DFT results

1. silver monobromide (AgBr), two-dimensional structure: vdW-DF electron affinity (EA) 4.59 eV
2. Cd₂Mg₂S₃Te (P3m1): PBE E_f -0.93 eV atom⁻¹
3. Ca2Ti2MnO8 (C2/m), -1% biaxial strain in the (001) plane: r2SCAN maximum local spin moment 2.501 Bohr magnetons
4. Pt₂InP (Pmn2₁), under uniaxial strain of +1% in the [001] direction: PBEsol cell length a 3.464 Å, length of lattice vector b 6.460 Å, unit-cell edge length c 6.023 Å, density 13.21 g/cm3, average nearest-neighbor distance 2.465 Å, shortest P nearest-neighbour distance 2.370 Å
5. InCuSc2O4 (P-6m2): r2SCAN Hill shear modulus 58.51 GPa, Young's modulus (Voigt–Reuss–Hill average) 153.8 GPa, C11 227.9 GPa, C12 68.09 GPa, C13 80.77 GPa, C33 360.5 GPa
6. spinel magnesium orthogermanate: HSE06 computed Eg (direct) 5.146 eV; vs lab value: Mg2GeO4 (spinel, Fd-3m): optical gap 5.1 eV (film, spectroscopic ellipsometry)
7. SrPbZr₂O₆ (P4/mmm): MACE-MPA-0+D3(BJ) (machine-learned potential) E_f -3.01 eV atom⁻¹
8. ZrAs2 (Pnma), +6.75% shear strain between [100] and [010]: PBEsol computed band gap Eg 0.00 eV
9. ZrSnS₄, two-dimensional structure, uniaxial ΔL/L0 = +2% along the in-plane direction orthogonal to a shortest lattice vector: PBE lowest Γ-point phonon frequency excluding acoustic modes (imaginary reported as negative) 25.63 1/cm
10. ZrAlB₄ (Pmmm), -1% (001) biaxial strain: PET-MAD-S 1.6 (machine-learned potential) total energy per atom referenced to zero strain 2.321 meV atom⁻¹, half-trace of the in-plane stress tensor (compression negative) -3.937 GPa
11. Sn2PbSi5 (Pm): PBE E_f 0.19 eV atom⁻¹
12. KLiTa2O6 (R3): HSE06@PBE computed Eg (direct) 4.672 eV
13. In₄Se₃S (R3m), -2.4% (0001) biaxial strain: SevenNet-l3i5+D3(BJ) (machine-learned potential) total energy per atom referenced to zero strain 9.716 meV atom⁻¹, half-trace of the in-plane stress tensor (compression negative) -2.317 GPa
14. ZrW2VSi4 (Pm): SevenNet-l3i5 (machine-learned potential) lowest Γ-point phonon frequency excluding acoustic modes (imaginary reported as negative) 83.43 1/cm
15. Be₄Se₃S (P4̄3m), -1% (111) biaxial strain: HSE06@PBE computed band gap Eg 3.38 eV
16. cubic rubidium trifluorocadmate: PBE+D3(BJ) static dielectric constant κ 14.2